First-principles data

HSE06-D3(BJ) run on hydroxylated (101) face of α-cristobalite SiO2 with 4.9 OH nm⁻² present as single silanols, band of the Si-O stretch of OH bonded to Si (2 modes per cell) at the reacting site after the step O-HfBr3* + NH3 → O-HfBr2(NH2)* + HBr (earlier: HfBr4 binds at O-H and loses Br as HBr), computational cell 1.6 nm² in area (remark: the product may have lower forms) finished: mean length of the stretching bonds = 1.609 Å